Computed values

When intact adsorbed SiMe3(OMe) on Ru(0001) with a quarter monolayer of atomic oxygen adsorbed at hcp hollows in a (2×2) arrangement (θ = 0.99 nm⁻²) is calculated with r2SCAN on r2SCAN+rVV10 geometries, the work function with the adsorbate present is 4.07 eV.

When intact adsorbed HfCp(NMe2)3 on adsorbate-free Ir(111) (θ = 0.98 nm⁻²) is calculated with r2SCAN on r2SCAN+rVV10 geometries (remark: partly dissociated, with a bond stretched by over 18%), the work function with the adsorbate present is 3.72 eV.

When reacted 2,2,6,6-tetramethyl-3,5-heptanedione (enol) (split into C11H19O2 (on Mo) and H (on O)) on Mo(110)-(2×1)-O (θ = 1/2, 3-fold hollow sites) (θ = 0.55 nm⁻²) is calculated with r2SCAN on r2SCAN+rVV10 geometries (remark: other products may be lower), the work function with the adsorbate present is 3.98 eV.

We ran r2SCAN on r2SCAN+rVV10 geometries on reacted MgCp2 (split into C5H5Mg (on Pd) and C5H5 (on Pd)) on adsorbate-free Pd(111) (θ = 0.95 nm⁻²) (remark: other products may be lower) and found that its work function with the adsorbate present is 4.65 eV.

When intact adsorbed Si(OEt)4 on pristine TiN(100) (θ = 0.86 nm⁻²) is calculated with r2SCAN on r2SCAN+rVV10 geometries, the work function with the adsorbate present is 2.19 eV.